Q: What does r2SCAN give for the (100) face of Zn2Co3ReAsS7 (space group P-43m) (no spin)?
A: The surface energy is 1.2 J/m².

Q: What does r2SCAN give for the (211) face of intermetallic Th2Co2In (space group P4/mbm) (no spin) (remark: perhaps lowered by a distortion)?
A: The surface energy is 1.2 J/m².

Q: What does r2SCAN give for the (010) face of intermetallic Ni9Sn (space group Cmmm)?
A: The surface energy is 1.7 J/m².

Task: estimate the r2SCAN result for the (001) face of barium manganese nitride BaMn2N2 (space group I4/mmm) (remark: may be polar).
Answer: surface energy 1.3 J/m²